First-principles data

Formula & Space group & Case & Theory & Remark & Result \\
\hline
monoclinic hafnium oxide & - & pair made of N incorporated on the O sublattice and an interstitial F atom (N_O–F_i), charge -1, spin 1/2, on the O site with 3 Hf at a mean 2.08 Å, about C1 symmetry, nucleus: O with 3 Hf at 2.04 to 2.09 Å, 2.44 Å from the atom with the most spin & r2SCAN on HSE06 geometries & this charge is never the stable one & quadrupole coupling eQVzz/h of ¹⁷O 0.64 MHz; net spin on the atom (in its Voronoi cell) 0.073 electrons \\
corundum (alumina) & - & pair made of an interstitial H atom and an interstitial H atom (H_i–H_i), charge +1, spin 1/2, about C1 symmetry, nucleus: O with 4 Al at 1.88 to 2.01 Å and 1 H at 1.93 Å, 1.93 Å from the atom with the most spin & r2SCAN on HSE06 geometries & this charge is never the stable one & quadrupole coupling eQVzz/h of ¹⁷O 2.07 MHz; net spin on the atom (in its Voronoi cell) 0.064 electrons \\
α-quartz silica & - & pair made of Al incorporated on the Si sublattice and an interstitial H atom (Al_Si–H_i), charge -1, spin 1/2, about C1 symmetry, nucleus: O with 2 Si at 1.60 to 1.63 Å, 2.41 Å from the atom with the most spin & r2SCAN on HSE06 geometries & this charge is never the stable one & quadrupole coupling eQVzz/h of ¹⁷O -5.22 MHz; net spin on the atom (in its Voronoi cell) 0.023 electrons \\
bixbyite In2O3 & Ia-3 & vacancy of In, charge 0, spin 1/2, on the In site with 6 O at a mean 2.19 Å, about C2 symmetry, nucleus: O with 1 O at 1.31 Å and 1 In at 2.47 Å, with the most spin, mean of 2 alike & DD-PBE0 on HSE06 geometries & the sign means little, as η is near 1 & quadrupole coupling eQVzz/h of ¹⁷O -14.0 MHz \\